Rb₃PtH₅ (P4/mbm, no. 127), Ga dopant on a Pt site (Ga_Pt), site fraction 1/4; vdW-DF-cx (remark: doubtful: it includes the strain energy of another functional's geometry); substitution energy E_sub 2.33 eV